Simulation summary

AlMoVTi (space group F-43m)
functional: DFT (r2SCAN)
atomic volume: 15.1 Å3/atom

OsBaCl6 (space group R-3m)
functional: r2SCAN+rVV10
splitting between the top valence band and the next same-spin band: 0.46 eV